Calculated properties

We ran r2SCAN meta-GGA on CuBeSe2 (space group P-4m2) (spin-orbit: if heavy) and found that its ρph(300 K) along the best-conducting direction (r2SCAN, SOC-corrected where applicable) is 27.08 uOhm cm, its ratio of worst-direction to best-direction resistivity in r2SCAN, after any SOC correction is 2.46, its phonon contribution to the electrical resistivity at 77 K (Ziman formula) is 5.94 uOhm cm, its temperature coefficient of the phonon-limited resistivity at room temperature (r2SCAN, with any spin-orbit correction) is 0.369 % per K, its Drude relaxation time at room temperature (r2SCAN, with any spin-orbit correction) is 14.1 fs and its plasma frequency ωp (r²SCAN, with any spin-orbit correction) is 3.20 eV.
We ran r2SCAN meta-GGA on Zn₆ScHfN₆ (space group P-3m1) and found that its net spin moment is 0.00 μ_B/atom.
We ran r2SCAN+rVV10 on Nb₂FeCoSnSb (space group R3m) and found that its G is 89.3 GPa and its modulus of elasticity in tension is 230 GPa.
We ran rev-vdW-DF2 on GaSnSe (space group P-3m1) and found that its mean atomic volume is 26.5 Å^3/atom.
When MgGaTeI₂ (space group R3m) is calculated with r2SCAN+rVV10, the B0 is 21 GPa.
We ran r2SCAN meta-GGA on K₅AlO₄ (space group Pbca) and found that its B0 is 35 GPa.
When Cs₄Re₂O₉ (space group P4/n) is calculated with r2SCAN0, the net spin moment is 0.00 μ_B/atom.
When KHgZnF₆ (space group F-43m) is calculated with r2SCAN meta-GGA (remark: the magnetic order is undecided), the net spin moment is 0.03 μ_B/atom.